DFT results

Formula	Symmetry	System	Method	Remark	Result
PdZnP₄	Pc, monoclinic	-3% strain applied along the [001] axis	DFT (PBEsol)	-	volume 16.4 Å³/atom
K₂LiOs₂O₆	R3̄, rhombohedral	-1.6% strain applied along the [0001] axis	DFT (PBE)	-	volume 14.1 Å³/atom
PtSSe	-	2D form	DFT (r2SCAN)	doubtful	work function 4.82 eV
ErHfNi4	P-3m1	-	DFT (PBE)	-	formation energy -0.46 eV/atom